vdW-DF-C09 predicts that a neutral As vacancy (site 3 of 5) in In3Al3As5Sb (P3m1) (36-atom cell, from the pure elements) (remark: doubtful: it includes the strain energy of another functional's geometry) has a ΔE_f of 2.38 eV.

PBEsol gives scandium sulfide (Sc3S4) (Cmmm) a bulk modulus K of 79 GPa.

HSE06 gives V substituting for Ta (site 2 of 2) in Ta3N5 (Cmcm) (1 in 18) a substitution energy of 1.67 eV.

vdW-DF3-opt2 predicts that the (10-10) surface of Nb6CN2 (P-31m) (18.4 Å film) has a work function φ of 3.92 eV.

MACE-MPA-0 (machine-learned potential) gives Pd replacing Ag (Pd_Ag) (next to 8 Ag and 4 Al) in Ag3Al intermetallic (C2/c) (1/24 substitution) a substitution energy of -0.92 eV.

r2SCAN gives the (001) surface of SnS (P212121) (8.3 Å film) a conduction band minimum below the vacuum level of 3.65 eV. As measured, SnS (Pnma) has an electron affinity of 3.65 eV (single crystal, 300 K, XPS and IPES).

r2SCAN gives Cl substituting for S in rock-salt YS (Fm-3m) (1 in 16) a length of lattice vector a of 5.530 Å, a mean dopant–neighbour distance over the 6 closest atoms of 2.904 Å and a relative change in volume per atom of 0.286 %.

r2SCAN gives Hg replacing Ag (Hg_Ag) in rock-salt silver monochloride (1/16 substitution) a length of lattice vector a of 5.573 Å, a mean dopant–neighbour distance over the 6 closest atoms of 2.942 Å and a relative change in volume per atom of 1.544 %.

OFR2 gives a neutral Al vacancy (13-fold site) in RhZn2Al6 (P31m) (27-atom cell) a D(E) averaged from about 0.4 eV below to about 0.4 eV above E_F of 0.355 states/eV per atom.

PBEsol predicts that Li2EuGeS4 (100) (I-42m) (slab thickness = 13.0 Å) has a surface energy per unit area of 0.47 J/m^2.

r²SCAN+D3(BJ) gives an isolated sheet of vanadium platinum sulfide (VPtS4) (C2/m) (thickness of 2 layers) a magnetization M of 0.17 μB/atom.

HSE06 gives trirutile WV2O6 (001) (slab thickness = 17.2 Å) (remark: doubtful: the cells may differ in a second way, such as a distortion that only some of them made, so their differences needn't come from the stated change) a magnetization M of 0.33 μB/atom.

GAM predicts that Na3AuIn2 intermetallic (Fd-3m) has a D(E) averaged from about 0.4 eV below to about 0.4 eV above E_F of 0.379 states/eV per atom.

r2SCAN predicts that Se replacing Bi (Se_Bi) in Y4Sb3Bi (Pm-3m) (1/4 substitution) (remark: doubtful) has a substitution energy of -1.97 eV.

PBEsol predicts that a neutral Hf-on-Y antisite (Hf_Y) in yttrium hafnium phosphide (Y2HfP3) (I4/mmm) (30-atom supercell) has a D(E) averaged from about 0.4 eV below to about 0.4 eV above E_F of 0.290 states/eV per atom.

r²SCAN+D3(BJ)-ATM gives a (110)-oriented surface of copper phosphide (Cu5P2) (Ibam) (slab thickness = 10.2 Å) a surface energy per unit area of 1.23 J/m^2.

PBEsol predicts that Fe4Ni intermetallic (R-3m) (remark: doubtful; without LO-TO splitting) has a maximum zone-center phonon frequency (no LO-TO splitting) of 287 1/cm.

PBEsol predicts that a neutral N interstitial in Pt3In (C2/m) (32-atom cell) (remark: doubtful: it relaxed to a cell whose proportions differ from the given one's by over 8%) has a D(E) averaged from about 0.4 eV below to about 0.4 eV above E_F of 0.584 states/eV per atom.

vdW-DF predicts that a (001)-oriented film of CoNi intermetallic (thickness ≈ 8 Å, indexed as {10-11} in the underlying hexagonal cell, Fe substituted for the outermost Co) has a magnetization M of 1.44 μB/atom.

r2SCAN gives Ba replacing Ca (Ba_Ca) (next to 6 Au and 2 Pd) in Ca6PdAu5 intermetallic (C2/m) (1/18 substitution) a length of lattice vector a of 5.096 Å, a cell parameter along the b axis of 15.34 Å, a cell parameter along the c axis of 7.234 Å, a mean dopant–neighbour distance over the 8 closest atoms of 3.280 Å and a relative change in volume per atom of 1.850 %.

HSE06 predicts that Si replacing Sn (Si_Sn) in cubic barium metastannate (Pm-3m) (with 12.5% silicon) has a calculated maximum bandgap in the neighbourhood of the Fermi energy of 2.387 eV and a calculated ε(lowest unoccupied) − ε(highest occupied) of 2.387 eV. Experimentally, undoped BaSnO3 (perovskite, Pm-3m) has a band gap of 3.1 eV.

SevenNet-0 (machine-learned potential) gives Ca2La3Ir2 intermetallic (C2/m) a bulk modulus K of 36 GPa.

N12 predicts that Ru replacing Al (Ru_Al) (site 2 of 3) in MoAl5 intermetallic (P6322) (1/40 substitution) (remark: doubtful: it includes the strain energy of another functional's geometry) has a substitution energy of 0.19 eV.

r2SCAN predicts that neutral interstitial H (H_i) in strontium aluminum oxide (Sr3AlO) (Pm-3m) (40-atom supercell) has a largest displacement of a host atom of 0.087 Å.

r²SCAN+D3(BJ) predicts that Al5P3As2 (Cm) has a calculated band gap E_g of 1.80 eV.

PBEsol gives a (001)-oriented surface of Ir8Pd intermetallic (I4/mmm) (slab thickness = 5.7 Å) (remark: doubtful) a D(E) averaged from about 0.2 eV below to about 0.2 eV above E_F of 1.401 states/eV per atom.

vdW-DF2 predicts that a neutral vacant Hg site (Va_Hg) in BeHgGeSe4 (I-4) (relative to the pure elements, supercell of 35 atoms) (remark: doubtful: it includes the strain energy of another functional's geometry) has a ΔE_f of 0.89 eV.

r2SCAN predicts that a neutral vacant Y site (Va_Y) (16-fold site) in YRh2Pt intermetallic (C2/m) (36-atom supercell) has a D(E) averaged from about 0.4 eV below to about 0.4 eV above E_F of 0.761 states/eV per atom.

r2SCAN predicts that ZrPtIn intermetallic (F-43m) has a formation energy from the elements of -0.86 eV/atom.

PBEsol gives the (101) surface of Fe4Rh5Zn (P4/mmm) (11.6 Å film) a surface energy per unit area of 2.59 J/m^2.

HSE06 gives SnGeSeTe (010) (R3m) (slab thickness = 4.2 Å) a conduction band minimum below the vacuum level of 3.69 eV.

r²SCAN+D3(BJ)-ATM+SOC gives In replacing vanadium (In_V) in VS (vanadium(II) sulfide) (P-6m2) (1/18 substitution) a D(E) averaged from about 0.4 eV below to about 0.4 eV above E_F of 0.709 states/eV per atom.